Calculated properties

Al$_9$In$_8$ScAg$_{18}$O$_{36}$ (P$\bar{3}$m1, trigonal)
functional: r2SCANh
formation energy per atom: -1.69 eV atom⁻¹

In$_9$Ni$_2$Ba (P6/mmm, hexagonal)
functional: r2SCAN+rVV10
formation energy per atom: -0.28 eV atom⁻¹

Mg$_4$Bi$_2$O$_9$ (P$\bar{3}$c1, trigonal)
functional: r2SCAN, without spin-orbit coupling, over all directions
CBM effective mass: 0.35 m_0

Zr$_2$Hf$_2$C$_3$ (C2/m, monoclinic)
functional: DFT (r2SCAN)
formation energy per atom: -0.95 eV atom⁻¹

Ga$_2$Mn$_3$O$_8$ (C2/m, monoclinic)
functional: r2SCAN+U+rVV10
highest magnetic moment on any atom: 3.28 Bohr magnetons
magnetic polarization J: 0.00 T
energy by which FM order is favored over the best competing order: -17 meV per magnetic atom

SnK$_2$Te$_3$ (Cmce, orthorhombic), (110) face
functional: DFT (r2SCAN)
VBM depth below vacuum: 5.05 eV

Be$_2$Ge$_2$As$_3$P (C2, monoclinic)
functional: r2SCAN+rVV10
compression modulus: 82 GPa

TaSbO$_5$ (C2/c, monoclinic)
functional: hybrid DFT (HSE06)
calculated minimum direct band gap: 4.77 eV

CoTaSi (Pnma, orthorhombic), (101) face, slab: large
functional: DFT (r2SCAN)
ΔE_O* (r2SCAN): -2.499 eV

hexagonal Ta$_2$N (P$\bar{3}$1m, trigonal), (11$\bar{2}$1) face
functional: r2SCAN+rVV10
surface energy γ: 2.79 J/m^2

Nb$_4$PtSr$_{23}$O$_{32}$ (Cm, monoclinic)
functional: DFT (r2SCAN)
formation energy per atom: -2.97 eV atom⁻¹

Ag2HgSiTeSe3 (Cm)
functional: r2SCAN+rVV10
total magnetic moment per atom: 0.00 μ_B/atom